{"compound": "bare Mo(110)", "system": "reaction Hf(NEtMe)4 → Hf(NEtMe)3* + NEtMe* (Hf(NEtMe)4 = tetrakis(ethylmethylamido)hafnium), 1.12 nm² cell", "method": "r²SCAN+rVV10", "remark": "not checked against measurements", "annealed-surface reaction energy, separated reactants to adsorbed products [eV]": -3.55}
{"compound": "Rh(cyclo-CCHCHCHCH)(CH2CHCHCH2)* → Rh(CH2CHCHCH2)* + cyclo-CCHCHCHCH* on Rh(211)", "method": "RPBE//rev-vdW-DF2", "remark": "this method puts whole depositions too far uphill", "energy of reaction with all species adsorbed separately [eV]": 0.02}
{"compound": "reaction Co(iPr-amd)2* → Co(iPr-amd)* + iPr-amd* on Si-terminated CoSi2(111)", "system": "iPr-amd: N,N'-diisopropylacetamidinate", "method": "r²SCAN+rVV10//rev-vdW-DF2", "remark": "this method puts whole depositions too far uphill; may be bound too weakly, as this method favours another spin", "energy of reaction with all species adsorbed separately [eV]": -2.35}
{"compound": "SiHBr2* → SiBr2* + H* on the Si-terminated (10-11) surface of hexagonal MoSi2", "method": "rev-vdW-DF2", "remark": "not checked against measurements; the surface itself rearranges", "energy of reaction with all species adsorbed separately [eV]": -0.60}